Within DFT-r2SCAN, BaZnO2 in P3121 is found to have an αV/3 at 300 K of 9.8 10⁻⁶/K, a mean αL (300–1000 K) of 10.9 10⁻⁶/K, a fully quasi-harmonic thermal expansion coefficient at 300 K of 10.2 10⁻⁶/K, a thermodynamic Gruneisen parameter (300 K) of 1.25, a thermal pressure slope αV·KT at 300 K of 2.7 MPa/K and a volumetric expansion from zero-point vibrations relative to the static lattice of 0.66 % of volume.
Within DFT-r2SCAN, B2 NiGa is found to have an αV/3 at 300 K of 17.4 10⁻⁶/K, a mean αL (300–1000 K) of 18.1 10⁻⁶/K, a fully quasi-harmonic thermal expansion coefficient at 300 K of 19.9 10⁻⁶/K, an electronic contribution to the thermal expansion coefficient of 0.1 10⁻⁶/K, a thermodynamic Gruneisen parameter (300 K) of 2.70 and a thermal pressure slope αV·KT at 300 K of 9.0 MPa/K. Experiment gives NiGa (Pm-3m) a linear thermal expansion coefficient of 15.7 10⁻⁶/K (293 K, provisional recommended values).